Calculated properties

- Ba2Mg3Hf2Co2 (P2/m): r²SCAN (remark: doubtful: it includes the strain energy of another functional's geometry) formation energy 0.2 eV/atom
- GaAlNAs (P3m1), neutral As interstitial, 36-atom cell: DFT-LDA density of states within about 0.4 eV of the Fermi level 0.126 states/eV per atom
- PtPdNi2Si2 (P3m1), (11-20) surface, 5.8 Å film: GGA-PBEsol calculated band gap 0.0 eV
- GaAl2Sb3 (P3m1), neutral Al vacancy (site 1 of 2), 24-atom cell, from the pure elements: DFT-LDA (remark: doubtful: it includes the strain energy of another functional's geometry) formation energy 2.8 eV